- Au5AgZn4(110) surface [P4/mmm, #123], 8.6 Å film: DFT-PBEsol surface energy 1.04 J/m^2
- Nb4VIr5(110) surface [P4/mmm, #123], 8.0 Å film: DFT (LDA) D(E) averaged from about 0.2 eV below to about 0.2 eV above EF 1.109 states/eV per atom
- WRh2 [Pnma, #62]: SOGGA (remark: doubtful: it includes the strain energy of another functional's geometry) formation energy per atom -0.28 eV atom⁻¹
- Ni3Cu(11-20) surface [R-3m, #166], 6.2 Å film: BEEF-vdW net magnetic moment μ 0.46 μ_B/atom
- Hf5PtZn4 [P4/mmm]: DFT-HSE06 calculated electronic band gap 0.00 eV
- Ta5Pt(110) surface [C2/m, #12], 9.5 Å film: DFT-r2SCAN average nearest-neighbor distance 2.683 Å, slab thickness between the outermost nuclei 8.058 Å, minimum interatomic distance 2.600 Å
- MgSnO2(010) surface [Ama2, #40], 9.3 Å film: HISS calculated minimum vertical band gap 2.913 eV
- MnAl2 [Fddd, #70], neutral vacancy on the Mn sublattice (VMn), 24-atom cell, Al-rich: PET-OMat-S (machine-learned potential) defect formation enthalpy ΔHf 0.97 eV